orthorhombic ordered Ge0.5Si0.5SbCl in Pmm2, cell parameters taken from GeSiBi2Cl2 by r²SCAN+D3(BJ) -> calculated energy gap 0.00 eV